r²SCAN+D4 predicts that Si2IBr (P3m1, trigonal) has an abs(Ev↑ − Ev↓) of 0.00 eV.
a calculation of effective masses (r²SCAN on HSE06's structure, without spin-orbit coupling) predicts that Cu3Ga5As2Se6 (P-42m) has an abs(Ev↑ − Ev↓) of 0.00 eV and a larger of mean me* and mean mh* at the r²SCAN level of 0.81 m_0.
a calculation of effective masses (r²SCAN on HSE06's structure, without spin-orbit coupling) gives chalcopyrite AgFeSe2 (I-42d) an abs(Ev↑ − Ev↓) of 0.00 eV.
a calculation of effective masses (r²SCAN on HSE06's structure, without spin-orbit coupling) gives ZnSiAs2 (Pna21) an abs(Ev↑ − Ev↓) of 0.00 eV and a larger of mean me* and mean mh* at the r²SCAN level of 0.42 m_0.
a calculation of effective masses (r²SCAN on HSE06's structure, without spin-orbit coupling) predicts that BaSrO2 (Fd-3m, cubic) has an abs(Ev↑ − Ev↓) of 0.00 eV.
a calculation of effective masses (r²SCAN on HSE06's structure, without spin-orbit coupling) predicts that CuGa2Si2As5 (C2, monoclinic) has an abs(Ev↑ − Ev↓) of 0.00 eV and a larger of mean me* and mean mh* at the r²SCAN level of 0.30 m_0.
a calculation of effective masses (r²SCAN on HSE06's structure, without spin-orbit coupling) predicts that Ga8P6Se2S (C2221) has an abs(Ev↑ − Ev↓) of 0.00 eV.
a calculation of effective masses (r²SCAN on HSE06's structure, without spin-orbit coupling) gives stannite Cu2CdGeSe4 (I-42m, tetragonal) an abs(Ev↑ − Ev↓) of 0.00 eV and a larger of mean me* and mean mh* at the r²SCAN level of 0.74 m_0.